Au4Al3 (No. 139), applied [110]–[001] shear of +1.8% / DFT-r2SCAN / lowest optical phonon frequency at Γ (imaginary shown as negative): 38.73 cm⁻¹
CaNi2Si (No. 166) / PET-OMat-S (machine-learned potential) / E_form: -0.53 eV/atom
rock-salt InN (Fm-3m), +3% uniaxial strain along [110] / DFT-HSE06 / ρ_calc: 8.442 g/cm^3 / mean distance to the closest neighbouring atom: 2.289 Å / shortest bond length from In to its first coordination sphere: 2.289 Å / maximum distance from In to its first-shell neighbors: 2.353 Å / average lateral strain: -0.698 %; vs measured: unstrained InN (P63mc): density = 6.81 g/cm³ (298 K)
LiIn3Sb2Te2 (P-4m2) / SevenNet-0 (machine-learned potential) / elastic stiffness constant C44: 12.46 GPa / Hill-averaged Poisson ratio: 0.327 / longitudinal sound velocity vl (polycrystalline): 2.883 km/s / transverse acoustic velocity vT in polycrystalline form: 1.462 km/s / Debye characteristic temperature from elastic data: 148.8 K
dimanganese phosphide (Mn2P) (No. 129) / DFT-r2SCAN (remark: not the ground state; doubtful) / lowest optical phonon frequency at Γ (imaginary shown as negative): 97.01 cm⁻¹
MgSnP2O8 (No. 12) / DFT-PBEsol / E_form: -2.29 eV/atom
CsBiF4 (P4/mmm) / SevenNet-l3i5 (machine-learned potential) / elastic stiffness constant C44: 16.05 GPa / Hill-averaged Poisson ratio: 0.297 / longitudinal sound velocity vl (polycrystalline): 3.809 km/s / transverse acoustic velocity vT in polycrystalline form: 2.048 km/s / Debye characteristic temperature from elastic data: 254.1 K
Ti4GaSn (No. 12) / PET-OMAD-S (machine-learned potential) (remark: without LO-TO splitting) / highest phonon wavenumber at q = 0 (without LO–TO splitting): 281 cm⁻¹
vacancy-ordered double perovskite K2RuBr6 / DFT-PBEsol / E_form: -1.09 eV/atom
ordered InAs0.8Sb0.2 (No. 44) / r2SCAN+D3(BJ)-ATM / E_form: -0.33 eV/atom
V4Se5S3 (Cm) / vdW-DF2 / magnetic moment per atom: 0.34 Bohr magnetons per atom
Mg3Cd3S4Se2 (No. 99) / PET-OMat-S (machine-learned potential) / bulk modulus: 66 GPa